LDA (VWN) gives CrFePt6 (P4/mmm) (+1.6% biaxial strain in the (110) plane) a density of states within about 0.2 eV of the Fermi level of 1.361 states/eV per atom, a spin polarisation near the Fermi level of 26.71 % and a largest spin moment on one atom of 3.282 μB.